Simulation summary

Compound; Symmetry; Case; Functional; Remark; Result
HgIBr (mercury(II) bromide iodide); Pc, #7; -; r2SCAN+D4; -; crystal density 6.12 g/cm3
Mn5PdGa3; P-1; -; DFT (r2SCAN); the magnetic order is undecided; "maximum local moment m_max 3.86 μB; μ0M 0.06 T; magnitude of the spin polarization at the Fermi level 10 %; lowest energy among non-FM spin configurations, referenced to FM -46 meV per magnetic atom"
CsSnBr3; P212121; no spin; HSEsol; -; cell volume per atom 38.7 A^3/atom
WMn8Ni; P4/m, #83; -; DFT (r2SCAN); -; total magnetic moment per atom 0.30 Bohr magnetons per atom
LiPbF3; Cmcm; -; r2SCAN+rVV10; -; formation enthalpy -2.75 eV per atom
Sc2NiGa3; P63/mmc; -; DFT (r2SCAN); -; "maximum local moment m_max 0.27 μB; μ0M 0.12 T; magnitude of the spin polarization at the Fermi level 41 %; lowest energy among non-FM spin configurations, referenced to FM 8 meV per magnetic atom"
Hg3CdSe4; I-42m, #121; -; r2SCAN+rVV10; -; "elastic shear modulus 13 GPa; Young modulus 35 GPa"
Ca2PbCl6; P-6, #174; -; r2SCAN+rVV10; -; cell volume per atom 23.0 A^3/atom
KAu3Se2; P-3m1; -; r2SCAN+rVV10; -; formation enthalpy -0.41 eV per atom
CoThN; Cmcm, #63; -; DFT (r2SCAN); -; formation enthalpy -0.94 eV per atom
RbCuCoF6; Cc, #9; -; r2SCAN+U; -; total magnetic moment per atom 0.00 Bohr magnetons per atom
Cs2Mn7As4Te2; Pmm2, #25; -; r2SCAN+rVV10; -; cell volume per atom 25.8 A^3/atom